Calculations on In₂Co₂Sr₄O₉ (Fmmm, No. 69) with PBE+U yield an atomic volume of 16.0 Å3/atom.
Calculations on InGaAg₂Te₄ (I4̄, No. 82) with DFT (LDA) yield a density of 6.274 g/cm³, a mean distance to the closest neighbouring atom of 2.656 Å, a unit-cell parameter a of 6.253 Å, a c of 12.33 Å and a ⟨d_NN⟩ (In site, 4-fold coordination) of 2.771 Å.
Calculations on HgSrF₃ (R3c, No. 161) with DFT (PBEsol) yield an enthalpy of formation of -2.55 eV atom⁻¹.
With DFT (PBEsol), we obtain for PtK₂H₄ (I4/mmm, No. 139) (-1.6% uniaxial deformation along [100]) an atomic volume of 17.7 Å3/atom.
Calculations on Ga₃InSb₄ (Pm, No. 6) (-4.5% uniaxial deformation along [001]) with DFT (PBE) yield a unit-cell parameter a of 7.380 Å, a b-axis lattice constant of 4.533 Å, a c of 7.380 Å, a density of 5.456 g/cm³, a mean distance to the closest neighbouring atom of 2.676 Å and a shortest Sb–X distance (X in the first shell) of 2.628 Å.
With DFT (PBE), we obtain for Mo₂WSi₆ (C222, No. 21) (+2% uniaxial deformation along [100]) (remark: without LO-TO splitting) a top zone-centre optical mode of 417 cm⁻¹.
Calculations on TaNbLi₂O₆ (R3̄, No. 148) (R3̄ ordering, 100% unlike pairs) with revPBE (remark: doubtful: it includes the strain energy of another functional's geometry) yield a relative energy E_rel (reference: R3 ordering) of 0.757 meV/atom.
Calculations on VTiGe₂ (R3̄m, No. 166) with WC yield a mean density of states in a window of roughly ±0.2 eV centred on E_F of 0.783 states/eV per atom and a mean magnitude of the group velocity on the Fermi surface of 2.493 10⁵ m/s.
With DFT (PBEsol), we obtain for MgCdZnO3 (P3m1) an electron effective mass m* of 0.16 mₑ.
Calculations on Hg3Sb2 (Pn-3m) with DFT (PBEsol) yield an enthalpy of formation of 0.21 eV atom⁻¹.
Calculations on SnMgCSe (R3m, No. 160) (-2.4% uniaxial deformation along [112̄0]) with rSCAN yield a calculated band gap of 0.00 eV.
As measured, ZnS (P63mc) has a density of 4.09 g/cm³ (wurtzite 2H, X-ray density) and a = 3.811, c = 6.234 Å (wurtzite, artificial material, X-ray diffraction). With DFT (PBEsol), we obtain for hexagonal zinc(II) sulfide a density of 4.199 g/cm³, a mean distance to the closest neighbouring atom of 2.321 Å, a unit-cell parameter a of 3.785 Å, a c of 6.213 Å and a ⟨d_NN⟩ (S site, 4-fold coordination) of 2.322 Å.